First-principles data

At the harmonic transition-state theory on r²SCAN+rVV10//rev-vdW-DF2 level, the reaction Rh(acac)(CO)2* → Rh(CH3C(O)CHC(CH2)O)(CO)2* + H* on Rh(111) precovered with 15.9 Zn per nm² (1.57 nm² cell, acac: acetylacetonate) (remark: the same calculation in rev-vdW-DF2 missed its lab check on clean surfaces' barriers; the slab's lower magnetic state isn't used; may be too fast, as any rise to the separated fragments isn't counted) shows a log10 of the forward rate constant in s⁻¹ (200 °C) of 0.4, a log10 of the forward rate constant in s⁻¹ (300 °C) of 2.4, a log10 of the forward rate constant in s⁻¹ (400 °C) of 3.8 and a log10 of the reaction probability per collision from the gas (300 °C) of -5.6. According to HSE06 on r²SCAN geometries, an O atom (bonded to 2 In and 1 Zn; 3.57 Å from the defect) at interstitial H (charge -1; as a hydroxyl; nearest metals Zn at 2.6 Å, In at 2.6 Å, In at 2.9 Å, In at 2.9 Å and In at 3.0 Å) in amorphous In-Ga-Zn oxide (In:Ga:Zn = 2:1:2) (remark: such values missed their lab check; a learned potential made the glass; it may ionize in a larger cell; metals trap two of the electrons, and in HSE06 such forms are almost never as stable as charge +1) has a quadrupole coupling C_Q of ¹⁷O of 4.73 MHz. At the rev-vdW-DF2 level, an ordered monolayer of the thiol C4H10S (R-SH → RS* + ½ H2, R = butyl) on bare NiAl(110) (3.46 molecules per nm², 2 per cell) shows a number of gauche bonds in the tails of 0 per cell, a mean number of bonds to the surface of 3 per molecule, a mean bond length from the molecule's S to the surface's Ni of 2.26 Å and a mean bond length from the molecule's S to the surface's Al of 2.46 Å. According to GGA-PBEsol, Mn in place of Mo at the coincidence heterointerface of tetragonal MoSi2(110) and pure Ti(0001) (solute coverage 1 atom per 0.71 nm², 4:9 coincidence cell, 0.1° rotation, Ti strained 2.8% and 2.5%) (remark: not checked against measurements; an idealized interface, with no sites tried inside the Ti) has a segregation energy from a substitutional site in bulk MoSi2 (negative if bound) (most stable site) of -0.81 eV. At the r²SCAN level, Ru substituting for Sc at the Σ11 (113)[1-10] symmetric tilt grain boundary in L12 Al3Sc (substituting for Sc 1.5 Å from the boundary plane, one solute atom per 1.11 nm²) (remark: not checked against measurements) shows a segregation energy from a substitutional site in bulk Al3Sc (negative if bound) of -1.17 eV. According to r²SCAN, an O atom (bonded to 3 In and 1 Ga; to 2 In and 1 Ga without the defect; 3.31 Å from the defect) at an O vacancy holding one H (charge -1; as H on metal; the missing O was bonded to 2 In and 1 Ga; nearest metals In at 1.9 Å, In at 2.0 Å, Ga at 2.8 Å, In at 3.4 Å and In at 3.4 Å) in In-Ga-O in the amorphous phase (In:Ga at. ratio 2:1) (remark: not checked against measurements; a learned potential made the glass; it may ionize in a larger cell; metals trap two of the electrons, and in HSE06 such forms are almost never as stable as charge +1; includes a lasting rearrangement of the glass; without the cell's charged background, about 0.2 eV higher per unit of positive charge; with the core hole its sign may differ) has an initial-state O 1s binding-energy shift (relative to its element's mean in the defect-free film) of 0.04 eV and an initial-state O 1s binding-energy shift (relative to the same atom without the defect) of 0.19 eV. At the transition-state theory with Eckart tunneling on PBE0-D3(BJ)//ωB97X-D3(BJ) level, the gas-phase abstraction Rh(acac)(cod) + CH3 → Rh(CH3C(O)CHC(CH2)O)(cod) + CH4 (acac: acetylacetonate, cod: 1,5-cyclooctadiene) (remark: not checked against measurements) shows a log10 of the rate constant in cm³ molecule⁻¹ s⁻¹ (100 °C, high-pressure limit) of -16.0, a log10 of the rate constant in cm³ molecule⁻¹ s⁻¹ (200 °C, high-pressure limit) of -15.4, a log10 of the rate constant in cm³ molecule⁻¹ s⁻¹ (300 °C, high-pressure limit) of -15.0 and a log10 of the rate constant in cm³ molecule⁻¹ s⁻¹ (400 °C, high-pressure limit) of -14.7. According to r²SCAN, argon solute at the Σ9 (221)[1-10] coincidence-site-lattice symmetric tilt boundary in bcc molybdenum (most compressed Mo substitutional site, solute coverage 1/0.89 nm⁻²) (remark: this method missed its lab check; the solute relaxes over 1 Å off that site) has a segregation energy from a substitutional site in bulk Mo (negative if bound) of -1.97 eV.